Computed values

- ordered HfS$_{1.5}$Se$_{0.5}$ [P3m1, trigonal], (0001) biaxial strain, ε = +1.5%: HSE06 hybrid DFT calculated minimum vertical band gap 2.259 eV
- tetragonal ZnF$_2$: mBJ calculated minimum vertical band gap 6.570 eV [experiment: band gap 7.0 eV]
- ordered Sc$_{0.5}$Al$_{0.5}$N [P3m1, trigonal], constrained to the GaAlN$_2$ lattice: r2SCANh+SOC calculated minimum vertical band gap 4.177 eV
- O9 Pb3 Ti2 Zr1 [P4mm, tetragonal]: DFT (PBEsol) calculated minimum vertical band gap 1.999 eV
- Hf1 S1 Se1 [P3m1, trigonal], (0001) biaxial strain, ε = +1.5%: r2SCAN meta-GGA calculated minimum vertical band gap 1.417 eV
- delafossite CuAlO$_2$ [R-3m, rhombohedral]: HSE06 hybrid DFT calculated minimum vertical band gap 4.017 eV
- GeTeO4 [Cmmm], on the lattice of SnTeO4: PBE0@PBE calculated minimum vertical band gap 2.771 eV
- Ba2 O6 Sn1 Ti1 [Fm-3m, cubic], (001) biaxial strain, ε = +2%: PBE0 calculated minimum vertical band gap 4.707 eV